Computed values

When near-interface V_N, Si3N4 on the polar faces of GaN (a-Si3N4/GaN(000-1) N-face, interface 2, 5.3 Å into the a-Si3N4, site bonded to 3 Si) is calculated with r2SCAN (remark: one site in one model; shallow levels aren't counted; includes a wider rearrangement of the stack; the defect moves or rebonds away from this site), the preferred charge state in the p-type limit (Fermi level at the GaN VBM) is 3 e and the equilibrium charge state with EF at the conduction band edge of GaN is -1 e. When the reaction O-H* + MoCl5 → O-MoCl4* + HCl at a full inhibitor layer of trimethoxy(phenyl)silane (bound by SiPh(OMe)3 + H* → SiC8H11O2* + CH4O; 2.1 per nm²) on a-SiO2 slab with 4.1 surface OH per nm² (surface cell area 1.45 nm², p = 10 Pa) is calculated with transition-state theory on optB88-vdW//r²SCAN+rVV10 (remark: not checked against measurements; an unconfirmed saddle; one patch of a glass that a learned potential made; the slab has a lower form; with estimated vibrations), the activation energy of the reaction from the adsorbed state, from the local Arrhenius slope at 400 °C is 0.81 eV, the log10 of the rate constant from the adsorbed state in s⁻¹ at 400 °C is 5.7 and the decadic logarithm of the reaction probability per incident molecule at 400 °C is -5.5. When an O atom (bonded to 3 In and 1 Ga; 2.76 Å from the defect) at an O vacancy holding two H (charge +2; as one H on metal and a hydroxyl; the missing O was bonded to 2 Ga and 1 Zn; nearest metals Ga at 1.9 Å, Ga at 1.9 Å, Zn at 2.6 Å, In at 3.6 Å and Ga at 3.8 Å) in low-density a-InGaZnO4 (ρ = 5.24 g/cm³) is calculated with r2SCAN (remark: such values missed their lab check; a learned potential made the glass), the C_Q (e²qQ/h) of ¹⁷O is -2.44 MHz and the quadrupolar asymmetry parameter ηQ is 0.32. When an isolated pair of neutral Hf and Ta atoms (lowest electronic state found, spin-unrestricted) is calculated with scalar-relativistic r²SCAN (remark: spin-contaminated, so the true ground state's may differ), the net number of unpaired electrons at 1.8 Å is 1. We ran RPBE//r²SCAN+rVV10 on the reaction N-MoCl4* + N2H4 → N-MoCl3(NHNH2)* + HCl (co-reactant's ligand exchange; following N-H* + MoCl5 → N-MoCl4* + HCl; the grafted Mo is bonded to one N of the surface; one surface proton has also moved) on β-Si3N4(0001) terminated with 6.0 NH2 and 6.0 NH groups per nm² (in-plane supercell area 1.50 nm²) (remark: r2SCAN+rVV10 missed its lab check on barriers; a lower path may exist; the saddle may be that of another motion) and found that its activation barrier from the adsorbed state is 1.01 eV, its apparent activation energy (TS relative to the separated reactants) is 0.65 eV, its reverse barrier relative to an intermediate state is 0.64 eV and its overall reaction barrier, maximum energy rise from any state to a subsequent state, including product desorption is 1.05 eV. When O on P's site in zinc-blende GaP (F-43m) (net spin 0 μB at charge +1 and 1 μB at charge 0) is calculated with HSE06 (remark: this level is far from its measurements; such values missed their lab check), the emission FWHM at 0 K for electron capture in charge state +1 is 0.13 eV and the emission FWHM at 0 K for hole capture in charge state 0 is 0.21 eV. When the reaction NH2* + BuSH → SBu* + NH3 (BuSH = butanethiol) on aminated (001) surface of monoclinic HfO2 with bridging NH2 and OH densities of 3.8 and 3.8 nm⁻², respectively (in-plane cell area 1.06 nm²) is calculated with r²SCAN+rVV10 (remark: the slab has a lower form), the Hf-S distance of the bond formed in the reaction, in the product geometry is 2.60 Å. We ran HSE06 ΔSCF on a Si atom (bonded to 4 O at 1.53 to 1.69 Å; 1.5 Å from the defect's centre; 3.7 Å into the amorphous SiO2 from the interface at the Si face (0001) of 4H-SiC) at an O dangling bond (backed by one Si) (charge -1; 3.4 Å into the amorphous SiO2 from the interface at the Si face (0001) of 4H-SiC) in a stack of 4H-SiC with SiO2 films on its polar faces (remark: atoms' shifts narrowly missed their lab check; one small model of the interface; the frozen core made Si's shifts 12% too large in test molecules) and found that its change in the same atom's Si 2p binding energy on introducing the defect is -2.43 eV. When zincblende GaN with 33.3% Er cation substitution (zero stress, one Ga32Er16N48 special quasirandom structure (SQS)) is calculated with r2SCAN (remark: not checked against measurements), the energy difference from the wurtzite phase, E − E_wurtzite is 67.6 meV per formula unit. We ran r2SCAN on a Ga dangling bond (backed by two As and one O) with added H near the interface of Al2O3 on Ga-terminated GaAs(001) (0.7 Å into the GaAs from interface 1, the upper cation-terminated (001) face of GaAs against Al2O3) (remark: one site in one model; a lower structure may be missing; not checked against measurements) and found that its E_bind of H (isolated-atom reference, positive = stable against loss of the atom), same charge 0 with and without the atom is 3.18 eV, its H BE w.r.t. isolated atom (Fermi level at GaAs VB maximum, positive = bound) is 2.40 eV, its H binding energy Eb (free-atom reference, positive if bound, EF at GaAs midgap) is 2.83 eV and its binding energy relative to an isolated H atom with the Fermi level at the conduction band minimum of GaAs (positive = bound) is 3.18 eV. We ran r²SCAN+rVV10 on a C atom (bonded to 3 H and C) of intact adsorbed butanal on O(2×1)/Mo(110) with threefold-hollow adsorption at θ_O = 0.5 (adsorbed at an areal density of 0.89/nm²) and found that its bond length d(C-H) is 1.09 Å, its interatomic distance between bonded C atoms is 1.52 Å and its Δz above the uppermost heavy atom of the adsorbate-free surface is 3.5 Å. When copper interstitial at the Lomer edge dislocation in cubic silicon (Fd-3m, #227) (Burgers vector 1/2⟨110⟩, line along ⟨110⟩, glide plane (001), core structure: 5/7 ring, one defect per 15.4 Å of line) is calculated with dielectric-dependent r²SCAN hybrid on r²SCAN geometries (remark: the same calculation in r2SCAN missed its lab check; the crystal between the cell's cores is strongly sheared), the defect–dislocation binding energy for q = +1, positive for attraction is 0.28 eV. We ran RPBE//rev-vdW-DF2 on the loss of one H atom from adsorbed CH3C(CH2)OH to the Ru(10-15) surface, leaving CH3C(CH)OH* and H* (remark: not checked against measurements) and found that its reaction energy relative to isolated adsorbed species, without coadsorbate interactions is -0.09 eV. When the reaction [C6H6N]* + Mo(PhEt)2 → [C6H6N]Mo(PhEt)* + PhEt (Mo(PhEt)2 = bis(ethylbenzene)molybdenum) at a full inhibitor layer of aniline (bound by aniline + OH* → C6H6N* + H2O; 4.5 per nm²) on a-Al2O3 slab with 7.2 surface OH per nm² (surface cell area 1.11 nm², p = 10 Pa) is calculated with transition-state theory on rev-vdW-DF2//r²SCAN+rVV10 (remark: not checked against measurements; crowded by its periodic images; from a constrained structure, not a true saddle; one patch of a glass that a learned potential made; the slab has a lower form; with estimated vibrations), the log10 of the net rate per site in s⁻¹ at 150 °C, ignoring competing reactions is -46.5, the log10 of the net rate per site in s⁻¹ at 250 °C, ignoring competing reactions is -38.1 and the log10 of the net rate per site in s⁻¹ at 350 °C, ignoring competing reactions is -32.3. We ran HSE06-D3//r²SCAN+rVV10 on C2H6 adsorbed on Si0.5Ge0.5(100) with OH on the Si and H on the Ge of each dimer, on alternate sides of the row (intact molecule, surface coverage 0.82 nm^-2) (remark: not checked against measurements; one random arrangement of the alloy) and found that its adsorption energy (negative if bound) is -0.26 eV. We ran rev-vdW-DF2 on the loss of one H atom from adsorbed CH2CCH2 to the Ir(211) surface, leaving CH2CCH* and H* and found that its breaking C-H bond distance at the TS is 1.33 Å, its transition-state imaginary-mode wavenumber with immobile slab atoms, sign dropped is 158 cm-1, its total net Bader charge of the adsorbed species in the TS geometry is -0.30 e and its change in forward activation energy on including zero-point energy is -0.12 eV. When a free-standing (-201) film of 6 cation layers cut from β (C2/m) Ga2O3 (indexed on a 12.2 × 3.0 × 5.8 Å cell, in-plane lattice relaxed, with areas as cut, bare) is calculated with r²SCAN+rVV10 (remark: not checked against measurements), the average Bader charge per cation in cation layer 1 from each surface, both sides averaged is 1.93 e, the average Bader charge per cation in cation layer 2 from each surface, both sides averaged is 1.93 e and the average Bader charge per cation in cation layer 3 from each surface, both sides averaged is 1.95 e. When a C atom (in C4F3; bonded to F and C, and to Si and Ti of the surface) of reacted hexafluorobutadiene (split into C4F3 (on Si and Ti) and 3 × F (on Ti)) on bare C54-TiSi2(001) (coverage 0.64 per nm²) is calculated with r²SCAN ΔSCF on r²SCAN+rVV10 geometries (remark: its lab check passed, but had no case like this; the thin slab distorts; the surface is metastable, as it has a lower form; other products may be lower), the EB(C 1s) (EF = 0, calibrated to one experimental line) is 285.25 eV. When gaseous MoOS⁺ (doublet, cation of: oxosulfidomolybdenum) is calculated with ωB97X-D3(BJ), the Hirshfeld charge on Mo is 1.12 e, the Hirshfeld charge on O is -0.18 e, the Hirshfeld charge on S is 0.06 e, the Hirshfeld spin population ρ_spin(Mo) is 1.08, the Hirshfeld spin population ρ_spin(O) is -0.01 and the Hirshfeld spin population ρ_spin(S) is -0.07. When thermal ALD of Rh on Rh(111) from Rh(Me-amd)(CO)2, then chd (doses: 10 Pa for 2 s then 100 Pa for 10 s, with 5 s purges, Me-amd: N,N'-dimethylacetamidinate, chd: 1,3-cyclohexadiene) is calculated with a mean-field microkinetic model on rev-vdW-DF2 (worse than guessing on published processes) (remark: this model missed its lab check; the model has no sink for the precursor's carbon, so any that stays limits growth; no growth of Rh, with solid C favoured; that may be false, as this functional puts deposition too far uphill; a gap in growth may be false, as a full layer can jam in the model), the net Rh GPC at 400 °C is 0.00 atoms/nm². When the gas-phase dissociative electron attachment e⁻ + RhCp(py) → RhCp⁻ + pyridine (py: pyridine) is calculated with B2GP-PLYP-D3(BJ)//ωB97X-D3(BJ) (remark: not checked against measurements), the thermochemical onset at 0 K is 1.95 eV. We ran B2GP-PLYP-D3(BJ)//ωB97X-D3(BJ) on the gas-phase dissociative electron attachment e⁻ + Ni(CO)(PMe3) → Ni(CO)⁻ + PMe3 (remark: not checked against measurements) and found that its thermochemical onset at 0 K is 1.50 eV. When the gas-phase dissociative ionization e⁻ + AlMe2(NEt2) → AlMe2⁺ + NEt2 + 2 e⁻ is calculated with B2GP-PLYP-D3(BJ)//ωB97X-D3(BJ) (remark: not checked against measurements), the thermochemical onset at 0 K is 10.15 eV.